Computed values

1. orthorhombic CdHg2S2Se (space group No. 36): r2SCAN mean atomic volume 26.9 Å³/atom